Simulation summary

| Compound | System | Theory | Remark | Shortest Zr-O bond distance [angstrom] | Length of the longest zirconium–oxygen bond [angstrom] | Bond length between surface Zr and adsorbate F [angstrom] |
|---|---|---|---|---|---|---|
| hydroxylated (1̄11) surface of monoclinic ZrO₂ with 4.5 bridging OH groups per nm² | surface Zr atom (bonded to 6 O, and to F of the adsorbate; 1.5 Å below the adsorbate-free surface's top heavy atom) beside intact adsorbed ClF3, coverage 0.75 per nm² | r²SCAN+rVV10 | at best metastable, as a reacted form is lower | 2.00 | 2.43 | 2.15 |